Calculated properties

With HSE06, we obtain for interstitial O at the interfaces of SiO₂ on both polar surfaces of Al₀.₂₅Ga₀.₇₅N (2.4 Å into the Al0.25Ga0.75N from interface 2, the N face, (000-1), of Al0.25Ga0.75N against SiO2, bonded to 2 Al + 2 Ga at charge +2, bonded to 2 Al + 1 Ga at charge -2) (remark: one site in one model; a metastable level; this method missed its lab check; includes rebonding) an ET,vert(-1→0) − EV(Al₀.₂₅Ga₀.₇₅N) of 0.36 eV, an E_relax after vertical transition (-1 → 0) of 2.63 eV and a mass-weighted distortion ΔQ (0/-1) of 10.6 amu^½ Å.